Q: What does RPBE give for interstitial O at the RuAl(110)/Ti(0001) coincidence interface (one solute atom per 1.26 nm², matched at 10:18 surface cells, rotated by 5.3°, Ti strained by -2.2% and -4.2%) (remark: the same calculation in r2SCAN missed its lab check; an idealized interface, with no sites tried inside the Ti; a lower, rearranged form isn't counted; the conductor would break within itself first)?
A: The Rice-Wang embrittlement energy per solute atom, signed negative for embrittlers and positive for cohesion enhancers, solute ending up on the RuAl fracture surface is 0.95 eV.

Q: What does optB88-vdW//PBE0-D3(BJ) give for the gas-phase reaction MoO3 → MoO2 + O (remark: not checked against measurements)?
A: The heat of reaction, ΔH, at 298 K is 628.0 kJ mol⁻¹.

Task: estimate the RPBE result for H2O adsorbate on the clean (110) surface of tungsten (coverage 0.88 per nm², intact) (remark: the same calculation in r2SCAN+rVV10 missed its lab check).
Answer: adsorption energy E_ads (negative = exothermic) -0.35 eV

Task: estimate the HSE06 on r²SCAN+rVV10 geometries result for LaAlO3 in its perovskite form ((001) film at -3% biaxial strain, space group I4/mcm) (remark: not checked against measurements).
Answer: calculated bandgap energy 4.40 eV